First-principles data

formula & symmetry & system & theory & remark & result \\
\hline
initially clean Pd(111) after adsorption of 22.9 O atoms per nm² & - & 0.79 nm² cell & r²SCAN+rVV10 & a rebuilt layer, which a real surface needn't reach; its electronic state is in doubt; r2SCAN+rVV10's magnetism here may be an artefact & mean Bader charge (added O bonded to 3 Pd) -0.79 e; mean O-Pd bond length (added O bonded to 3 Pd) 1.967 Å \\
CuAl & C2/m, monoclinic & N at a vacancy of Cu near Cu on Al's site, replacing one 2d Al atom, cell with β = 125° & DFT-r2SCAN & not checked against measurements; a lower pair with a displaced host atom isn't counted; probably only metastable against splitting into two defects & formation energy relative to that of N's most stable site (extreme Cu-rich limit, where a native defect costs no energy) 0.65 eV; formation energy relative to that of N's most stable site (extreme Al-rich limit, where a native defect costs no energy) 1.56 eV; formation energy relative to that of N's most stable site (chemical potentials midway between their two extremes) 1.11 eV \\
GaN(10-10), with one NH2 on each top Ga and one H on each top N, after adsorbing 2.0 HCl per nm² & - & 0.99 nm² cell & r²SCAN+rVV10 & - & number of broken back bonds in the cell 0 \\
5-cation-layer (10$\bar{1}$0) free-standing slab of La$_2$O$_3$ in the hexagonal P-3m1 phase & - & indexed on a 3.9 × 3.9 × 6.1 Å cell, bare & r²SCAN+rVV10 & not checked against measurements & mean cation Bader charge in cation layer 1 (counted from the face with the higher vacuum level) 2.05 e; mean cation Bader charge in cation layer 2 (counted from the face with the higher vacuum level) 2.08 e; mean cation Bader charge in cation layer 3 (counted from the face with the higher vacuum level) 2.08 e; mean cation Bader charge in cation layer 4 (counted from the face with the higher vacuum level) 2.08 e; mean cation Bader charge in cation layer 5 (counted from the face with the higher vacuum level) 2.05 e \\
the gas-phase protolysis Ni(tmeda)Cl2 + (CH3)2NNH2 → Ni(CH3N(CH3)NH)(tmeda)Cl + HCl & - & tmeda: tetramethylethylenediamine & collision-limit rate theory on ωB97M-V//ωB97X-D3(BJ) & this method missed its lab check on rates; no saddle was found, and the real rate may be far lower; a ground state's spin is unsure & log10 of an upper bound on the rate constant in cm³ molecule⁻¹ s⁻¹ (100 °C, high-pressure limit) -29.2; log10 of an upper bound on the rate constant in cm³ molecule⁻¹ s⁻¹ (200 °C, high-pressure limit) -25.4; log10 of an upper bound on the rate constant in cm³ molecule⁻¹ s⁻¹ (300 °C, high-pressure limit) -22.9; log10 of an upper bound on the rate constant in cm³ molecule⁻¹ s⁻¹ (400 °C, high-pressure limit) -21.1 \\
Mg-substituted 4H-SiC (P63mc, dopant concentration 7.6×10²⁰ cm⁻³, 1.56% of C positions) & - & periodic array of neutral dopants, site beside 4 Si (hexagonal), at the undoped r2SCAN lattice, site symmetry m & DFT-r2SCAN & not checked against measurements; another form is close in energy, and other methods may prefer it & mean nearest-neighbor distance of Mg 2.373 Å; shortest nearest-neighbor distance of Mg 2.236 Å; longest nearest-neighbor distance of Mg 2.436 Å; displacement of Mg from the lattice site 0.71 Å; magnetic moment per dopant 2 μB; mean nearest-neighbor distance of the replaced atom in the undoped host 1.886 Å \\
amorphous Na2Si2O5 & - & one He atom, at one cell's bottleneck, in a ring of 4 Na, 1 Si and 5 O atoms, centred 1.21 Å from the nearest atom of the undisturbed glass, closest contact He to Na 1.92 Å, at the transition state & r²SCAN+rVV10 & a learned potential made the glass; bonds of the glass change & harmonic wavenumber of the guest with the glass held still (highest mode) 630 cm-1; harmonic wavenumber of the guest with the glass held still (2nd highest mode) 210 cm-1 \\
amorphous SiO$_2$ surface bearing 1.4 free OH groups per square nanometer & - & etch step (*O)3Si(OH) + H2O(g) + H2O(g) → (*O)2Si(OH)2 + *OH + H2O(g) (H2O breaking the Si-O back bond, with a second H2O as the proton's relay), at the Si that starts bonded to O at 1.62, O at 1.64, O at 1.64 and O at 1.66 Å, whose 1.66 Å bond breaks, 1.45 nm² cell & r²SCAN+rVV10 & one patch of a glass that a learned potential made; one site of one small amorphous model; the surface is metastable, as it has a lower form & highest occupied level of the slab (after the step, with any gaseous product gone, relative to vacuum) -7.62 eV; lowest unoccupied level of the slab (after the step, with any gaseous product gone, relative to vacuum) -1.84 eV; change in the cell's outward dipole (after the step, with any gaseous product gone, from the surface before the step) 0.12 e Å \\
orthorhombic-phase Hf$_{0.5}$Zr$_{0.5}$O$_2$ layer contacted on both sides by W(001), with oxygen added at 6.0 atoms nm⁻² & - & W atom (bonded to 1 H at 1.84 Å and 11 W at 2.67 to 3.19 Å; bonded to the added H; 3.2 Å into the electrode from the electrode's outer plane that the polarization points away from) at interstitial H (3.1 Å into the electrode from the electrode's outer plane that the polarization points away from) in a stack & PBEsol ΔSCF on r²SCAN geometries & atoms' shifts narrowly missed their lab check; one small model of the interface; the stack has a lower, rebuilt form & core-level W 4f7/2 binding energy (from the Fermi level, calibrated to one measured line) 31.07 eV; core-level W 4f binding-energy shift (relative to the mean line inside the electrode without the defect) 0.03 eV; initial-state part of the W 4f shift (relative to the mean line inside the electrode without the defect) 0.04 eV; final-state (screening) part of the W 4f shift (relative to the mean line inside the electrode without the defect) -0.01 eV \\
oxidative addition IrCl3(g) + Si2H6(g) → Ir(SiH3)2Cl3(g) & - & - & transition-state theory with Eckart tunneling on PW6B95-D3(BJ)//ωB97X-D3(BJ) & the same calculation in ωB97M-V missed its lab check on rates; in ωB97M-V at 300 °C it's limited by collisions, so only an upper bound; needs a change of spin, so may be far slower; overstated, as the saddle lies below the reactants; may be far slower at low pressure; strong spin-orbit coupling is left out & log10 of the rate constant in cm³ molecule⁻¹ s⁻¹ (100 °C, triplet path, high-pressure limit) -9.5; log10 of the rate constant in cm³ molecule⁻¹ s⁻¹ (200 °C, triplet path, high-pressure limit) -9.5; log10 of the rate constant in cm³ molecule⁻¹ s⁻¹ (300 °C, triplet path, high-pressure limit) -9.4; log10 of the rate constant in cm³ molecule⁻¹ s⁻¹ (400 °C, triplet path, high-pressure limit) -9.4 \\
Ni$_2$Al$_3$ & P$\bar{3}$m1, trigonal & Cr diffusing by the vacancy mechanism, on Al's site, paired with a vacancy of Al & optB86b-vdW on r²SCAN geometries & the same calculation in r2SCAN missed its lab check; an upper bound & activation energy of diffusion at a fixed vacancy concentration 0.55 eV \\
hydroxylated m-HfO$_2$($\bar{1}$11) with terminal and bridging OH coverages of 2.3 and 2.3 nm⁻² & - & Cr atom (bonded to 6 C) of intact adsorbed Cr(CO)6, coverage 0.76 per nm² & PBEsol ΔSCF on r²SCAN+rVV10 geometries & not checked against measurements; a bond of the surface opens; less sure for a transition metal in a compound & core-level Cr 2p3/2 binding-energy shift (relative to Cr bonded to 6 C in gaseous Cr(CO)6) -1.82 eV \\
Si-Si bond cleavage by aqueous HF$_2$⁻ at SiH$_2$-SiH$_2$ in the SiH$_2$(SiH$_2$)$_5$ ring cluster model of amorphous silicon & - & 3 further explicit waters, etchant at 1 mol/L, associative path & ωB97M-V/C-PCM//B3LYP-D4 & this method missed its lab check & Gibbs energy of the reactant complex relative to the separated reactants (25 °C) 37.5 kJ/mol; Gibbs energy of the first transition state relative to the separated reactants (Si-F forms and 2 H transfers, 25 °C) 72.6 kJ/mol; Gibbs energy of the first intermediate relative to the separated reactants (adduct, 25 °C) 59.8 kJ/mol; Gibbs energy of the second intermediate relative to the separated reactants (with the bond broken and a new group on the center, 25 °C) 89.2 kJ/mol; Gibbs energy of the third transition state relative to the separated reactants (2 H transfers, 25 °C) 107.2 kJ/mol; Gibbs energy of the product complex relative to the separated reactants (25 °C) -55.7 kJ/mol \\
aluminum nitride (AlN) & - & vacancy on the N sublattice next to a B substitutional on Al ($\mathrm{V_{N}}$–$\mathrm{B_{Al}}$), charge -1, C1 symmetry, local vibrational mode: the only one, mostly of atoms other than the defect's B, in a phonon gap & DFT-r2SCAN & its lab check passed, but had no case like this & isotope shift of the harmonic wavenumber (¹⁰B in place of ¹¹B at the defect's B) 3.0 cm-1 \\
N on Si's site near the interface of pseudomorphic Si0.75Ge0.25 on Si(001) & - & 3.1 Å into the Si0.75Ge0.25 from interface 1, at a site bonded to 4 Si & DFT-HSE06 & one site in one model; this method missed its lab check & isotropic Si-29 hyperfine coupling of the atom with the most spin (charge state 0) -249.0 MHz \\
O vacancy with 2 N in place of 2 O beside it near the interface of amorphous HfO2 on monolayer WS2 & - & 1.1 Å into the amorphous HfO2 from interface 1 & HSE06+D3(BJ) & one site in one model; a metastable level; involves a charge at which two N have bonded as N2 or its anion; a nearby site is lower; a lower state of another sort isn't counted; the defect moves or rebonds away from this site; includes a wider rearrangement of the stack; this method missed its lab check & transition level above valence band of monolayer WS2 (+5/+4) 1.62 eV; transition level above valence band of monolayer WS2 (+4/+3) 2.01 eV \\
rebonded SB-stepped Si(001)-2×1 surface (otherwise bare) & - & reaction PH2* → PH* + H* (decomposition of an adsorbed fragment; the group's H moves to a surface Si atom that is three or more bonds from its site, and its P atom bonds to a surface Si atom that is bonded to its site) at two neighbouring rebonded atoms at a step's foot (Si-PH2 and Si-H), 4.73 nm² cell & HSE06-D3(BJ)//r²SCAN+rVV10 & not checked against measurements; a bare dimer is flat rather than buckled in some state; its electronic state is in doubt; the steps were kept buckled, though a level form with spins is lower in some methods & reaction energy (to the product, at the best site found) -1.00 eV \\
dissociation (CH$_3$)$_3$CNH$_2$* → (CH$_3$)$_3$CNH* + H* on the Mo(110) surface precovered with 1.1 toluene molecules per nm² & - & 1.75 nm² cell & harmonic transition-state theory on RPBE//rev-vdW-DF2 & any barrier to entering the layer is left out; may be too fast, as any rise to the separated fragments isn't counted & log10 of the reaction probability per collision from the gas (300 °C, if the layer doesn't block it) -9.7 \\
the reaction SiHCl3* → SiCl3* + H* on Si-terminated Mo3Si(110) precovered with 11.8 N per nm² & - & 1.35 nm² cell & r²SCAN+rVV10//rev-vdW-DF2 & the same calculation in rev-vdW-DF2 missed its lab check on clean surfaces' barriers; the layer has a lower arrangement that the search missed; the surface itself rearranges; counts from the reactant's rearranged layer; may include a further rebuilding of the surface & energy of the transition state relative to the gas-phase reactant 0.03 eV \\
bare Pt(111) & - & surface Pt atom (bonded to 9 Pt, and to Cl of the adsorbate; level with the adsorbate-free surface's top heavy atom; one of 3 alike) beside reacted HCl (split into Cl (on Pt) and H (on Pt)), coverage 0.94 per nm² & r²SCAN on r²SCAN+rVV10 geometries & other products may be lower & Bader charge of Pt (ground state) 0.05 e; Bader charge of Pt (with the core hole, counting its charge) 0.09 e \\
rhodium silicide (RhSi) & Pnma, orthorhombic & isolated 0.46 nm thick (010) slab, 3 atomic layers, 300 K, current along [001] & RPBE on rescaled r²SCAN geometries & not checked against measurements; functionals differ widely on its moments & ballistic conductance per width (Fermi level shifted by -0.2 eV) 3.51 G₀/nm; ballistic conductance per width (Fermi level shifted by -0.1 eV) 3.63 G₀/nm; ballistic conductance per width (Fermi level shifted by +0.1 eV) 3.51 G₀/nm; ballistic conductance per width (Fermi level shifted by +0.2 eV) 3.35 G₀/nm \\
gas-phase abstraction Ru(CH2CHCHCH2)(PhEt) + Br → Ru(cyclo[C(CHCH$_3$)CHCHCHCHCH])(CH$_2$CHCHCH$_2$) + HBr & - & PhEt: ethylbenzene & r²SCAN-D4//ωB97X-D3(BJ) & the same calculation in ωB97M-V missed its lab check on transition metals' reaction enthalpies & reaction enthalpy at 298 K -15.6 kJ/mol \\
monoclinic zirconia & P2$_1$/c, monoclinic & Ge substitutional on Zr next to a C substitutional on O ($\mathrm{Ge_{Zr}}$–$\mathrm{C_{O}}$), charge +1, spin 1/2, on the O site with 4 Zr at a mean 2.21 Å, about C1 symmetry, nucleus: Zr with 7 O at 2.02 to 2.33 Å, 3.24 Å from the atom with the most spin & PBEsol on HSE06 geometries & this charge is never the stable one; the isotropic part lacks core polarization & axial ⁹¹Zr hyperfine coupling b (A∥ = a + 2b) -1.76 MHz \\
indium gallium oxide (amorphous, 1 In per 1 Ga) & - & In atom (bonded to 6 O; 3.64 Å from the defect) at an O vacancy (charge 0; the missing O was bonded to 2 In and 1 Ga; nearest metals Ga at 1.6 Å, In at 2.0 Å, In at 2.3 Å, In at 3.6 Å and In at 3.7 Å) & DFT-r2SCAN & not checked against measurements; a learned potential made the glass; with the core hole its sign may differ & initial-state In 1s binding-energy shift (relative to its element's mean in the defect-free film) 0.25 eV; initial-state In 1s binding-energy shift (relative to the same atom without the defect) 0.04 eV \\
gallium zinc oxide (amorphous, 2 Ga per 1 Zn) & - & O atom (bonded to 3 Ga; 1.66 Å from the defect) at an O vacancy with one H 3.4 Å away (charge +1; as H on metal; the missing O was bonded to 2 Ga and 1 Zn; the metals nearest to the vacant site are Ga at 1.7 Å, Ga at 2.0 Å, Zn at 2.1 Å, Ga at 3.3 Å and Zn at 3.4 Å) & HSE06 on r²SCAN geometries & such values missed their lab check; a learned potential made the glass & quadrupole coupling C_Q of ¹⁷O 7.25 MHz \\
cubic yttrium oxide & - & N substitutional on O next to a F substitutional on O ($\mathrm{N_{O}}$–$\mathrm{F_{O}}$), charge +1, spin 1/2, about C1 symmetry, nucleus: O with 4 Y at 2.21 to 2.34 Å, 4.64 Å from the atom with the most spin & PBEsol on HSE06 geometries & - & isotropic ¹⁷O hyperfine coupling a -5.57 MHz; axial ¹⁷O hyperfine coupling b (A∥ = a + 2b) -4.13 MHz; quadrupole coupling eQVzz/h of ¹⁷O -0.60 MHz; net spin on the atom (in its Voronoi cell) 0.026 electrons \\
H at an interstitial site in amorphous In-Ga-Zn oxide (In:Ga:Zn = 1:3:6 at. ratio) & - & Fermi level at the conduction band minimum, against ½H2 & HISS & a learned potential made the glass; the activation energy is too high, to judge by measurements & standard deviation over samples of the lowest formation energy plus long-range migration barrier (charge +1) 0.08 eV \\
IrF$_6$* + Si* → IrF$_5$* + SiF* on Ir(100) & - & - & harmonic transition-state theory on optB88-vdW//rev-vdW-DF2 & the same calculation in rev-vdW-DF2 missed its lab check on barriers; the path may rise further; only an estimate, as no saddle converged & log10 of the forward rate constant in s⁻¹ (200 °C, per site at unit coverages) 11.2; log10 of the forward rate constant in s⁻¹ (300 °C, per site at unit coverages) 11.4; log10 of the forward rate constant in s⁻¹ (400 °C, per site at unit coverages) 11.5; log10 of the backward rate constant in s⁻¹ (300 °C, per site at unit coverages) -15.2 \\
indium zinc oxide (amorphous, 1 In per 2 Zn) & - & O atom (bonded to 1 In and 3 Zn; 3.16 Å from the defect) at an O vacancy (charge +2; the missing O was bonded to 1 In and 3 Zn; nearest metals Zn at 2.5 Å, In at 2.8 Å, Zn at 2.9 Å, Zn at 3.0 Å and Zn at 3.1 Å) & DFT-r2SCAN & such values missed their lab check; a learned potential made the glass & quadrupole coupling C_Q of ¹⁷O 2.00 MHz; field-gradient asymmetry η 0.72 \\
amorphous In-Ga-Zn oxide (In:Ga:Zn = 2:3:1) & - & In atom (bonded to 6 O; 3.50 Å from the defect) at an O vacancy with one H 2.5 Å away (charge -1; as H on metal; the missing O was bonded to 2 In, 1 Ga and 1 Zn; the metals nearest to the vacant site are In at 1.6 Å, Ga at 1.7 Å, Zn at 2.3 Å, In at 2.6 Å and In at 3.5 Å) & LAK on r²SCAN geometries & such values missed their lab check, which had only other elements; a learned potential made the glass; metals trap two of the electrons, and in HSE06 such forms are almost never as stable as charge +1 & quadrupole coupling C_Q of ¹¹⁵In -85 MHz \\
gallium zinc oxide (amorphous, 5 Ga per 1 Zn) & - & Ga atom (neighbours O at 1.79, 1.82, 1.89 and 1.90 Å; nearest metal Ga at 2.89 Å; 4.61 Å from the defect) at an O vacancy with two H 2.3 and 2.4 Å away (charge +1; as H2; the missing O was bonded to 3 Ga; the metals nearest to the vacant site are Ga at 1.7 Å, Ga at 2.6 Å, Ga at 2.8 Å, Ga at 2.9 Å and Ga at 3.4 Å) & LAK on r²SCAN geometries & a learned potential made the glass; this form is never the stable one in HSE06 & net s spin on the atom (in its PAW sphere) 0.001 electrons; net p spin on the atom (in its PAW sphere) 0.001 electrons; net d spin on the atom (in its PAW sphere) 0.000 electrons \\
OSG (SiCOH) with a Si-CH$_2$-Si to Si-O-Si ratio of 1:3 (Si$_{32}$C$_{16}$O$_{48}$H$_{32}$ cell) & - & reaction Si-O + H2S → Si-SH + H-O of one molecule with one Si-O bond, at one 1.62 Å bond picked for a low product, with the attacked Si bonded to 4 O, and the leaving O to 2 Si at an angle of 131° to the bond, at the transition state & r²SCAN+rVV10 & the glass is a bond-switching model & imaginary wavenumber with the rest of the glass held still 243 cm-1; distance from the attacked Si to the leaving O 1.78 Å; distance from the attacked Si to the molecule's S 2.51 Å; distance from the molecule's S to the transferred H 2.12 Å; distance from the leaving O to the transferred H 1.03 Å \\